Calculated properties

Y2RuGa8 in P4/mmm by r2SCAN → single-crystal elastic constant C11 169 GPa, single-crystal elastic constant C12 33.0 GPa, single-crystal elastic constant C13 52.9 GPa, single-crystal elastic constant C33 161 GPa, single-crystal elastic constant C44 54.8 GPa, single-crystal elastic constant C66 42.3 GPa
La2PtN2 in #139 by r2SCAN → bulk/shear modulus ratio 2.25, longitudinal sound velocity 4.66 km s⁻¹, transverse elastic wave velocity v_t 2.46 km s⁻¹, mean sound velocity v_m 2.75 km s⁻¹, Debye temperature 314 K, theoretical minimum κ_L 0.78 W/m·K
Cs2NaInP2 in Ibam by r2SCAN + spin-orbit coupling → spin splitting ΔE_VB 0.00 meV, k-linear spin-splitting coefficient of the valence band 0.00 eV Å, energy separation of the spin-split conduction bands 0.00 meV, spin-splitting parameter α of the conduction band 0.00 eV Å
SiAs4Se8 in #216 by r2SCAN+rVV10 → Si-site V_zz 0.00 ×10²¹ V/m², As-site V_zz -5.02 ×10²¹ V/m², EFG asymmetry parameter η at the As site 0.00, absolute value of the nuclear quadrupole coupling constant of arsenic 37.8 MHz, maximum arsenic nuclear quadrupole resonance (NQR) frequency 18.9 MHz
CuGa3As2Se2 in #115 by r2SCAN → electron occupation of the 3d subshell per copper atom 9.8, VBM-referenced center of mass of the occupied Cu 3d partial DOS -1.81 eV, electron occupation of the 4s subshell per gallium atom 1.1, VBM-referenced center of mass of the occupied Ga 4s partial DOS -7.60 eV, electron occupation of the 4p subshell per gallium atom 1.8, electron occupation of the 4s subshell per arsenic atom 1.4
Ta4CoNi in #124 by r2SCAN → Drude plasma energy ħΩ_p 3.35 eV, Fermi velocity v_F (rms) 2.56 ×10⁵ m/s, ρ_0λ product 12.5 ×10⁻¹⁶ Ω m², minimum plasma energy ħω_p 3.19 eV, ħω_p (max) 3.66 eV, resistivity–mean free path product along the best axis 10.5 ×10⁻¹⁶ Ω m²
Fe5Se4 in I4/m by r2SCAN → Se-site V_zz -14.6 ×10²¹ V/m², EFG asymmetry parameter η at the Se site 0.44
Sc2AlCrO6 in #146 by HSE06 → calculated direct band gap 5.23 eV